Simulation summary

[transition-state theory on r²SCAN+rVV10] amorphous SiO2 with 4.1 OH/nm², reaction O-H* + Ru(EtCp)2 → O-Ru(EtCp)* + EtCpH (Ru(EtCp)2 = bis(ethylcyclopentadienyl)ruthenium) at a full inhibitor layer of CF3COOH (bound by CF3COOH + OH* → C2O2F3* + H2O; 3.4 per nm²), less one molecule per cell,, lateral cell area 1.45 nm², under 10 Pa of gas (remark: not checked against measurements; one patch of a glass that a learned potential made; the separated products may be too high; the slab has a lower form; with estimated vibrations): −k_B d ln k_des/d(1/T) of the gaseous product at 250 °C = 0.92 eV, log10 of the prefactor of desorption of the gaseous product in s⁻¹ at 250 °C = 17.7, log10 of the rate coefficient for desorption of the gaseous product in s⁻¹ at 250 °C = 8.9